Calculated properties

[DFT-r2SCAN] WC-type HfS in P-6m2, (10-11) surface: adsorption energy of whole CH4 in r2SCAN = -0.28 eV
[DFT-r2SCAN] pyrochlore Ir2In2O7(111) surface, slab: large: adsorption energy of O by r2SCAN = 1.134 eV
[DFT-r2SCAN] Pt2MnCa2(013) surface in Immm, No. 71: surface energy = 1.04 J/m2
[the study of doping limits (r²SCAN, against HSE06's band edges)] Sr3TeO4I2 in Amm2: n-type doping limit below the conduction-band bottom = 1.06 eV, p-type doping limit above the valence-band top = 0.99 eV
[r²SCAN+rVV10] SnHgCu2Te2S2(001) surface in Fmm2, No. 42: surface energy = 0.44 J/m2
[DFT-r2SCAN] Ni5SrAs3 in Cmcm, No. 63: formation energy = -0.55 eV/atom
[DFT-r2SCAN] Zr4BN in R-3m, No. 166: volume = 17.5 Å³/atom
[r²SCANh] CrBi17Y6O36 in P1, No. 1: calculated least direct gap = 3.13 eV, density = 7.72 g/cm³, energy above competing phases = 101 meV/atom
[DFT-r2SCAN] ScNi2SbO6 in R3, No. 146: magnetic moment = 0.00 μB/atom
[DFT-r2SCAN] WTa4GeB2 in I4/mcm, No. 140: formation energy = -0.66 eV/atom
[an optimally tuned hybrid (PBE-based, with a spin-orbit correction)] Sr2O2F2 in C2/m, No. 12: calculated excess of the least direct gap over the band gap, by the optimally tuned hybrid = 0.33 eV
[DFT-r2SCAN] Al4Ag4Sr3 in Immm, No. 71: shear modulus = 20 GPa, Young's modulus = 53 GPa